Q: What does r2SCAN+rVV10 give for the reaction Mo(CO)6 → Mo(CO)5* + CO* at a full inhibitor layer of CF3COOH (bound by CF3COOH → C2OF3* + O* + ½ H2; 3.9 per nm²) on pristine Mo(110) (A = 1.54 nm² per cell) (remark: not checked against measurements; from a constrained structure, not a true saddle)?
A: The transition-state level, with the zero of energy at the separated reactants is 0.63 eV, the activation barrier from the adsorbed state is 1.28 eV and the TS energy on the inhibited surface relative to that on the uninhibited surface, each at its best site is 5.94 eV.

Q: What does r2SCAN+rVV10 give for the reaction Zr(NMe2)4 → C8H23N4Zr* + H* (by C-H scission; Zr(NMe2)4 = tetrakis(dimethylamido)zirconium) at a full inhibitor layer of aniline (bound by aniline → C6H6N* + ½ H2; 2.0 per nm²), less one molecule per cell, on bare W(110) (1.48 nm² cell) (remark: not checked against measurements; from a constrained structure, not a true saddle)?
A: The transition-state level, with the zero of energy at the separated reactants is -2.47 eV, the activation barrier from the adsorbed state is 0.20 eV and the TS energy on the inhibited surface relative to that on the uninhibited surface, each at its best site is 1.31 eV.

Task: estimate the r2SCAN+rVV10 result for the reaction Si-O + HF → Si-F + H-O of one molecule with one Si-O bond in non-crystalline SiO$_2$ (one bond chosen as representative, 1.63 Å long, coordination 4 O at the attacked Si and 2 Si at the leaving O, angle at that O 126°) (remark: barely checked against measurements; a learned potential made the glass; probably about 0.2 eV too low, to judge by coupled cluster on molecules; the highest of 2 saddles).
Answer: transition state energy E$_{TS}$ (referenced to the free gas and pristine glass) 0.94 eV and energy barrier relative to the most stable pre-reaction complex at the bond 1.42 eV

Task: estimate the r2SCAN+rVV10 result for the reaction HfCp(OMe)3 → C8H13HfO3* + H* (by C-H scission; HfCp(OMe)3 = (cyclopentadienyl)trimethoxohafnium) at a full inhibitor layer of acetylacetone (enol) (bound by Hacac → C5H7O2* + ½ H2; 2.5 per nm²) on pristine Ru(0001) (A = 1.57 nm² per cell) (remark: not checked against measurements; the inhibitors move aside, over an unknown barrier).
Answer: transition-state level, with the zero of energy at the separated reactants 0.06 eV, activation barrier from the adsorbed state 0.96 eV, TS energy on the inhibited surface relative to that on the uninhibited surface, each at its best site 2.54 eV and adsorbed-product state energy with respect to the isolated reactants -0.37 eV

Q: What does optB88-vdW//r2SCAN+rVV10 give for the reaction N-H* + HfI4 → N-HfI3* + HI on non-crystalline Si$_3$N$_4$ with 4.3 surface NH$_2$ and 4.3 surface NH per square nanometer (A = 1.16 nm² per cell) (remark: r2SCAN+rVV10 missed its lab check on barriers; its edge-sharing tetrahedra may be unusually reactive; one patch of a glass that a learned potential made; the slab has a lower form)?
A: The transition-state level, with the zero of energy at the separated reactants is -1.32 eV.

Q: What does rev-vdW-DF2//r2SCAN+rVV10 give for the reaction Mo(CO)6 → Mo(CO)5* + CO at a full inhibitor layer of bis(dimethylamino)dimethylsilane (bound by SiMe2(NMe2)2 + H* → SiC4H12N* + C2H7N; 1.8 per nm²), less one molecule per cell, on amorphous Al$_2$O$_3$ with 7.2 OH per 100 Å² of surface (A = 1.11 nm² per cell) (remark: not checked against measurements; an unconfirmed saddle; one patch of a glass that a learned potential made; the slab has a lower form)?
A: The transition-state level, with the zero of energy at the separated reactants is 0.48 eV and the activation barrier from the adsorbed state is 1.12 eV.

Q: What does optB88-vdW//r2SCAN+rVV10 give for the reaction [C5H7O2]* + Zr(NMe2)4 → NMe2* + [C5H7O2]Zr(NMe2)3* (Zr(NMe2)4 = tetrakis(dimethylamido)zirconium) at a full inhibitor layer of acetylacetone (enol) (bound by Hacac → C5H7O2* + ½ H2; 2.7 per nm²) on pristine Cu(111) (A = 1.48 nm² per cell) (remark: not checked against measurements; from a constrained structure, not a true saddle)?
A: The transition-state level, with the zero of energy at the separated reactants is -0.56 eV and the activation barrier from the adsorbed state is 0.34 eV.

Q: What does optB88-vdW//r2SCAN+rVV10 give for the reaction Ru(EtCp)2 → C14H17Ru* + H* (by C-H scission, on the surface's metal atoms; Ru(EtCp)2 = bis(ethylcyclopentadienyl)ruthenium) at a full inhibitor layer of pivalic acid (bound by tBuCOOH → C5H9O2* + ½ H2; 3.9 per nm²) on bare TiN(100) (1.78 nm² cell) (remark: not checked against measurements; from a constrained structure, not a true saddle; the reference layer relaxed to a lower form)?
A: The transition-state level, with the zero of energy at the separated reactants is 2.46 eV and the TS energy on the inhibited surface relative to that on the uninhibited surface, each at its best site is 2.25 eV.